Calculated properties

1. Mg3Rh2NiIn3 (P-62m): SevenNet-l3i5 (machine-learned potential) c44 24.45 GPa, νH 0.394, longitudinal sound velocity vl (polycrystalline) 4.139 km/s, transverse sound velocity vt of the polycrystalline aggregate 1.729 km/s, θD from the mean sound velocity 221.6 K
2. tetragonal Ag1 Au4 Mn1 (P4/mmm): MACE-MPA-0 (machine-learned potential) (remark: not the ground state) c44 44.58 GPa, νH 0.413